Computed values

r2SCAN gives CaTiNbIr2 (I-4m2) (remark: metallic, and in good metals electrons carry most of the heat) a κel at 300 K from the Wiedemann–Franz relation of 29 W/m-K, a bulk-to-shear modulus ratio of 3.15, a longitudinal wave velocity of 4.76 km s⁻¹, a transverse sound velocity of 2.25 km s⁻¹, an average acoustic velocity of 2.53 km s⁻¹, a Debye characteristic temperature of 277 K and a κL,min of 0.70 W/m-K. r2SCAN gives Sc3Rh5B2 (P4/mbm) (remark: metallic, and in good metals electrons carry most of the heat) a κel at 300 K from the Wiedemann–Franz relation of 44 W/m-K, a bulk-to-shear modulus ratio of 2.04, a longitudinal wave velocity of 6.22 km s⁻¹, a transverse sound velocity of 3.38 km s⁻¹, an average acoustic velocity of 3.77 km s⁻¹, a Debye characteristic temperature of 469 K and a κL,min of 1.3 W/m-K.